First-principles data

crystal	space group	system	theory	result
triclinic Sn3Se4S2	P-1, No. 2	nanosheet, 1-layer	SevenNet-0+D3(BJ) (machine-learned potential)	formation energy -0.4 eV atom⁻¹
tetragonal PbSi2N4	I-42d, No. 122	In incorporated on the Pb sublattice (InPb), 1/4 substitution	RPBE	net μ_spin per cell 1 μ_B; maximum site-projected spin moment 0.032 μ_B